Crystal  Case  Method  Remark  Result
Ru at the fcc Cu Σ5 (210)[001] symmetric tilt GB  1 solute atom per 0.86 nm²  RPBE  only its sign in r2SCAN was checked against measurements  Rice-Wang change in cleavage work per impurity atom (negative when embrittling), impurity left in place on cleavage 0.97 eV
copper at the (20-21)[1-210] symmetric tilt grain boundary in hcp ruthenium  1 solute atom per 0.72 nm²  PBEsol  only its sign in r2SCAN was checked against measurements  Rice-Wang change in work of separation per solute atom, solute at its most stable site on either fracture surface (negative if embrittling) -0.72 eV
Ge at the Σ17 (530)[001] symmetric tilt grain boundary in bcc Mo  one solute atom per 0.87 nm²  PBEsol  only its sign in r2SCAN was checked against measurements  Rice-Wang change in work of separation per solute atom, solute at its most stable site on either fracture surface (negative if embrittling) -1.65 eV
Ti-doped Cu(111)/bcc Ta(110) coincidence interface  one solute per 0.78 nm² of interface, lattice-matched at 14:10 surface cells with a 10.2° twist, mismatch strain of 3.1% and -2.7% taken up by Ta  PBEsol  the same calculation in r2SCAN missed its lab check; an idealized interface, with no sites tried inside the Ta; the conductor would break within itself first  Rice-Wang ΔW_sep per solute, solute retained on the cleaved Ta surface (< 0 embrittling) 1.01 eV
Cu-doped Σ7 (321)[-111] symmetric tilt grain boundary in fcc Ir  1 solute atom per 0.83 nm²  r²SCAN  only its sign was checked against measurements  Rice-Wang change in work of separation per solute atom, solute at its most stable site on either fracture surface (negative if embrittling) -1.05 eV; solute-induced change in work of separation, with the solute at its most stable site on either fracture surface -0.20 J/m^2
interstitial H at the coincidence interface of Al3Sc(111) with two sheets of graphene  one solute per 0.87 nm² of interface, 3:16 surface-cell match, rotation angle 30°, graphene under 1.8% and 1.8% in-plane strain  r2SCAN+rVV10  the same calculation in r2SCAN missed its lab check; an idealized interface, with no sites tried inside the graphene  Rice-Wang strengthening potency per solute atom for solute remaining on graphene after fracture (negative for an embrittler) 1.90 eV; change in the work of separation per area (solute on the graphene fracture surface) 0.35 J/m²
substitutional Mn on the Al site at the Σ3 (111)[1-10] symmetric tilt grain boundary of CsCl-type NiAl  1 solute atom per 0.57 nm²  r²SCAN  not checked against measurements  Rice-Wang change in work of separation per solute atom, solute at its most stable site on either fracture surface (negative if embrittling) -0.17 eV; solute-induced change in work of separation, with the solute at its most stable site on either fracture surface -0.05 J/m^2; energy to transfer the solute from a substitutional site in bulk NiAl to its most stable site on either fracture surface -0.30 eV
C on the Si site at the Σ11 (113)[1-10] symmetric tilt grain boundary in fluorite NiSi2  1 solute atom per 0.72 nm²  PBEsol  not checked against measurements  Rice-Wang change in cleavage work per impurity atom (negative when embrittling), impurity left in place on cleavage 0.90 eV
C atom at the Cu/Ta2N coincidence interface with Cu(111) parallel to Ta-terminated trigonal Ta2N(0001)  0.72 nm² of interface per solute atom, surface cell ratio 13:9, relative rotation 13.9°, residual Ta2N strain -1.2% / -1.2%  RPBE  the same calculation in r2SCAN missed its lab check; an idealized interface, with no sites tried inside the Ta2N; the conductor would break within itself first  effect of solute on work of separation, per solute atom, Rice-Wang (positive = cohesion-enhancing, negative = embrittling), Ta2N-side fracture surface carrying the solute -0.78 eV
substitutional Mg on Al sites at the (112)[1-10] symmetric tilt grain boundary of θ-phase CuAl2  1 solute atom per 0.83 nm²  RPBE  not checked against measurements; the fracture surfaces are metastable  Rice-Wang change in cleavage work per impurity atom (negative when embrittling), impurity left in place on cleavage 0.30 eV
H at the Rh/TaN coincidence phase boundary, (111) plane of Rh against the Ta-terminated (0001) plane of WC-type TaN  1.00 nm² of interface per solute atom, surface cell ratio 16:13, relative rotation 13.9°, residual TaN strain 1.5% / 1.5%  PBEsol  the same calculation in r2SCAN missed its lab check; an idealized interface, with no sites tried inside the TaN; the conductor would break within itself first  Rice-Wang ΔW_sep per solute, solute retained on the cleaved Rh surface (< 0 embrittling) -0.48 eV
Ru segregant at the Σ11 (113)[1-10] STGB in fcc Rh  1 solute atom per 0.84 nm²  RPBE  only its sign in r2SCAN was checked against measurements  Rice-Wang change in work of separation per solute atom, solute at its most stable site on either fracture surface (negative if embrittling) -0.01 eV
S at an Al site of the [1-10] Σ9 (221) symmetric tilt grain boundary in RuAl with the CsCl structure  1 solute atom per 0.80 nm²  PBEsol  not checked against measurements  Rice-Wang change in work of separation per solute atom, solute at its most stable site on either fracture surface (negative if embrittling) -1.29 eV
Si occupying Al sites at the coincidence-lattice interface of RuAl(110) against Ti-terminated TiN(111)  1.64 nm² of interface per solute atom, surface cell ratio 13:21, relative rotation 11.3°, residual TiN strain 1.7% / -1.2%  RPBE  the same calculation in r2SCAN missed its lab check; an idealized interface, with no sites tried inside the TiN; the conductor would break within itself first  effect of solute on work of separation, per solute atom, Rice-Wang (positive = cohesion-enhancing, negative = embrittling), TiN-side fracture surface carrying the solute 3.23 eV
Cl substituting for Si at the coincidence interface of C54 TiSi2(001) with Ti-terminated TiN(111)  one solute atom per 1.38 nm², matched at 7:19 surface cells, rotated by 4.2°, TiN strained by -3.1% and -3.6%, with a the shortest axis and c the longest  PBEsol  the same calculation in r2SCAN missed its lab check; an idealized interface, with no sites tried inside the TiN; the host has moments that may be an artifact; the interface was relaxed in a higher electronic state; the fracture surfaces are metastable; the conductor would break within itself first  effect of solute on work of separation, per solute atom, Rice-Wang (positive = cohesion-enhancing, negative = embrittling), TiSi2-side fracture surface carrying the solute -0.72 eV
C at the coincidence interface of Cu(111) with C-terminated 3C-SiC(-1-1-1)  0.72 nm² of interface per solute atom, surface cell ratio 13:9, relative rotation 13.9°, residual SiC strain -1.4% / -1.4%  r²SCAN  this method missed its lab check; an idealized interface, with no sites tried inside the SiC  Rice-Wang ΔW_sep per solute, solute retained on the cleaved Cu surface (< 0 embrittling) -0.12 eV; ΔW_sep per unit area, solute staying with the Cu slab on separation -0.03 J/m^2
interstitial H at the coincidence interface of Si-terminated CoSi2(111) with β-Si3N4(0001)  0.49 nm² of interface per solute atom, surface cell ratio 4:1, relative rotation 0°, residual Si3N4 strain -1.2% / -1.2%  PBEsol  the same calculation in r2SCAN missed its lab check; an idealized interface, with no sites tried inside the Si3N4; the fracture surfaces are metastable; includes a transfer of charge that parted faces wouldn't have  effect of solute on work of separation, per solute atom, Rice-Wang (positive = cohesion-enhancing, negative = embrittling), Si3N4-side fracture surface carrying the solute -0.27 eV
H (interstitial) at the Al3Sc/TiN coincidence interface ((111)∥(111), N-terminated TiN)  0.87 nm² of interface per solute atom, surface cell ratio 1:4, relative rotation 0°, residual TiN strain -3.4% / -3.4%  RPBE  the same calculation in r2SCAN missed its lab check; an idealized interface, with no sites tried inside the TiN; the conductor would break within itself first  effect of solute on work of separation, per solute atom, Rice-Wang (positive = cohesion-enhancing, negative = embrittling), Al3Sc-side fracture surface carrying the solute -0.37 eV
O at the Mo(110)/α-Al2O3(0001) coincidence interface with Al-terminated α-Al2O3  0.77 nm² of interface per solute atom, surface cell ratio 11:4, relative rotation 7.1°, residual Al2O3 strain 2.4% / -3.9%  RPBE  the same calculation in r2SCAN missed its lab check; an idealized interface, with no sites tried inside the Al2O3; the cell's two interfaces act on each other across the thin layer  effect of solute on work of separation, per solute atom, Rice-Wang (positive = cohesion-enhancing, negative = embrittling), Al2O3-side fracture surface carrying the solute 4.43 eV
Ni_Si substitutional defect at the (011) twin boundary in C54-type TiSi2  1 solute atom per 1.13 nm², axes chosen with a < b < c  PBEsol  not checked against measurements; the fracture surfaces are metastable  Rice-Wang change in work of separation per solute atom, solute at its most stable site on either fracture surface (negative if embrittling) -0.68 eV
N at the coherent interface of Cu(111) with two sheets of h-BN  one solute atom per 0.66 nm², matched at 1:1 surface cells, rotated by 0°, BN strained by 0.7% and 0.7%  rev-vdW-DF2  the same calculation in r2SCAN missed its lab check; an idealized interface, with no sites tried inside the BN; includes a transfer of charge that parted faces wouldn't have  effect of solute on work of separation, per solute atom, Rice-Wang (positive = cohesion-enhancing, negative = embrittling), BN-side fracture surface carrying the solute 3.39 eV
B at the Rh(111)/TiN(001) coincidence interface  1.00 nm² of interface per solute atom, surface cell ratio 16:11, relative rotation 4.3°, residual TiN strain 2.4% / -0.8%  r²SCAN  this method missed its lab check; an idealized interface, with no sites tried inside the TiN; the host has moments that may be an artifact  effect of solute on work of separation, per solute atom, Rice-Wang (positive = cohesion-enhancing, negative = embrittling), TiN-side fracture surface carrying the solute 2.92 eV; solute effect on work of separation, ΔW_sep per unit area, solute on the TiN cleavage surface 0.47 J/m^2
Cl at the Mo(110)/TiN(111) coincidence interface with N-terminated TiN  0.98 nm² of interface per solute atom, surface cell ratio 14:13, relative rotation 0.8°, residual TiN strain 0.2% / -2.7%  r²SCAN  this method missed its lab check; an idealized interface, with no sites tried inside the TiN; the fracture surfaces are metastable  effect of solute on work of separation, per solute atom, Rice-Wang (positive = cohesion-enhancing, negative = embrittling), TiN-side fracture surface carrying the solute -3.50 eV; solute effect on work of separation, ΔW_sep per unit area, solute on the TiN cleavage surface -0.57 J/m^2
Sb substituting for Si at the coincidence interface of C54 TiSi2(001) with Ru(0001)  1 solute atom per 0.79 nm², 1:3 surface cell match, 29.9° rotation, Ru strained by 2% and 1.4%, a < b < c setting  PBEsol  the same calculation in r2SCAN missed its lab check; an idealized interface, with no sites tried inside the Ru; the conductor would break within itself first  effect of solute on work of separation, per solute atom, Rice-Wang (positive = cohesion-enhancing, negative = embrittling), TiSi2-side fracture surface carrying the solute -1.31 eV